DFT results

Formula	Symmetry	Case	Theory	Remark	Result
tetragonal Ge2NiTi	P4/nmm, #129	(100) facet, slab thickness = 3.7 Å	r2SCAN	doubtful: it includes the strain energy of another functional's geometry	E_surf 1.23 J/m^2
Pd3InAs	P1	Hg substituting for In (site 1 of 2), 1 in 6	r2SCAN	-	energy of substitution 0.88 eV